DFT results

compound & symmetry & case & theory & remark & energy of formation [eV] \\
\hline
AuPt9V2 & P4/mmm & neutral Pt vacancy (site 1 of 4), supercell size: 24 atoms, reference: pure elements & PET-OMat-S (machine-learned potential) & - & 0.94 \\
SnGe5Te6 & Pm & neutral native Te interstitial, supercell size: 24 atoms, reference: pure elements & GGA-PBEsol & - & 2.31 \\
Cr2MnGeSe6 & R3 & neutral interstitial Xe atom, supercell size: 30 atoms, reference: pure elements & r2SCAN meta-GGA & - & 4.68 \\
SnInNi3Se2 & R-3m & neutral native Se interstitial, supercell size: 28 atoms, reference: pure elements & PET-OMat-S (machine-learned potential) & - & 2.68 \\
AlGa6As4Sb3 & P1 & neutral As on the Sb site (site 3 of 3), supercell size: 28 atoms, reference: pure elements & DFT-LDA & doubtful: it includes the strain energy of another functional's geometry & -0.31 \\
Zn3Cd2MgS6 & Cm & neutral Zn vacancy (site 1 of 3), supercell size: 36 atoms, reference: pure elements & HSE06 hybrid DFT & doubtful: it includes the strain energy of another functional's geometry & 5.41 \\
Sn3AgPd12 & P4/mmm & neutral Ag on the Sn site (site 1 of 2), supercell size: 32 atoms, reference: pure elements & GGA-PBEsol & - & 2.14 \\
GaIn7As5Sb3 & R3m & neutral In on the As site (site 2 of 5), supercell size: 48 atoms, reference: pure elements & DFT-LDA & doubtful: it includes the strain energy of another functional's geometry & 1.66 \\